{"formula": "α-cristobalite SiO2(101) with 4.9 Q3 silanols (single Si-OH) per nm²", "case": "reaction O-SiMe2(NMe2)* + H → O-SiMe(NMe2)(CH2)* + H2 (hydrogen abstraction by a radical; following O-H* + SiMe2(NMe2)2 → O-SiMe2(NMe2)* + HNMe2; the grafted Si is bonded to one O of the surface), 1.63 nm² surface cell", "xc": "RPBE//r2SCAN+rVV10", "remark": "not checked against measurements", "energy barrier measured from the adsorbed state [eV]": 0.22, "ETS − E(separated reactants) [eV]": 0.30, "reverse barrier from the adsorbed products [eV]": 0.38, "overall kinetic barrier for reaction and desorption (largest cumulative climb between any state and a later one) [eV]": 0.30}
{"formula": "L12 Al3Li(111) with one adsorbed O atom per cell", "case": "111 Å² surface cell", "xc": "LAK + Boltzmann transport", "remark": "the same calculation in r2SCAN missed its lab check on pure metals", "surface diffuseness 1 − p (0 = fully specular)": 0.687, "one surface's contribution to (ρ − ρ0)d in a thick film [μΩ cm nm]": 10.12, "diffuse surface scattering cross section per defect [Å²]": 0.3, "Δ(ρt)/nd with nd in nm⁻² (clean surface as reference) [μΩ cm nm]": 0.04}
{"formula": "an extra Na atom in organosilicate glass (SiCOH) with two methyl groups to three Si", "case": "charge 0, mean over cells", "xc": "HSE06 on r2SCAN geometries", "remark": "not checked against measurements; the glass is a bond-switching model; charge or spin leaves the guest in some cells; an electronic state is unsure", "Em for migration 10 Å away from the lowest-energy site [eV]": 0.43}
{"formula": "O vacancy near the interface of monoclinic-phase HfO2(001) on an amorphous SiO2 layer", "case": "3.4 Å into monoclinic HfO2 from interface 1, site bonded to 3 Hf", "xc": "HISS", "remark": "one site in one model; a metastable level in HSE06; a nearby site is lower; a lower state of another sort isn't counted; the same calculation in HSE06 missed its lab check", "Et − EV (+1/0, m-HfO2) [eV]": 4.70}